Simulation summary

| Compound | Symmetry | Theory | Remark | Result |
|---|---|---|---|---|
| AgGaGeSeS3 | P1 | LDA | - | calculated smallest direct gap 1.702 eV |
| SrCa2As2 | P-3m1 | PET-OMAD-S (machine-learned potential) | without LO-TO splitting | highest zone-center phonon frequency 215 cm-1 |